crystal	space group	functional	result	observed
α-sodium hydroxide	Cmcm	DFT (r2SCAN)	ρ 2.11 g cm⁻³; formation energy with respect to competing phases 9 meV per atom; cohesive energy 3.52 eV atom⁻¹	density 2.03 g/cm³, cohesive energy 999.75 kJ/mol, or 3.4539 eV per atom (enthalpy of atomisation at 298.15 K)
LiMnSe2	P-3m1	DFT (r2SCAN)	ρ 4.81 g cm⁻³; formation energy with respect to competing phases 10 meV per atom; cohesive energy 3.48 eV atom⁻¹; density of states at the Fermi level 0.43 per eV per atom	-
Mg2Mo3O11	P3	DFT (r2SCAN)	ρ 2.50 g cm⁻³; cohesive energy 5.54 eV atom⁻¹	-
Bi11Mg9PmZn6	P1	DFT (r2SCAN)	ρ 6.31 g cm⁻³; formation energy with respect to competing phases 105 meV per atom; density of states at the Fermi level 0.02 per eV per atom	-